* TiIr2B4 [Immm], on the lattice of TiCo2B4: PBEsol electronic density of states near the Fermi level (within about 0.2 eV) 0.396 states/eV per atom
* W2ReSSe5 [Cm], +1.5% (001) biaxial strain: r²SCAN+rVV10 electronic density of states near the Fermi level (within about 0.2 eV) 0.483 states/eV per atom